DFT results

| Compound | Symmetry | Case | Functional | Remark | Axial hyperfine parameter b of ⁹¹Zr (defined by A∥ = a + 2b) [MHz] |
|---|---|---|---|---|---|
| monoclinic ZrO2 | P21/c | Cl on O's site next to interstitial F, charge -1, spin 1/2, on the O site with 3 Zr at a mean 2.09 Å, about C1 symmetry, nucleus: Zr with 7 O at 2.04 to 2.35 Å and 1 Cl at 3.26 Å, 4.01 Å from the atom with the most spin | DD-PBE0 on HSE06 geometries | hardly checked against measurements for such a metal; the orbital term is left out, and may be large; the isotropic part lacks core polarization | 0.90 |
| HfZrO4 | Pc, monoclinic | sulfur at the oxygen position, polar orthorhombic phase, Hf and Zr in alternate (001) planes, charge -1, spin 1/2, on the O site with 1 Hf and 2 Zr at a mean 2.11 Å, about C1 symmetry, nucleus: Zr with 7 O at 2.09 to 2.22 Å, 3.19 Å from the atom with the most spin | r2SCAN on HSE06 geometries | hardly checked against measurements for such a metal; the orbital term is left out, and may be large; the isotropic part lacks core polarization; in a test radical the isotropic part was over 25% off the all-electron value | -5.84 |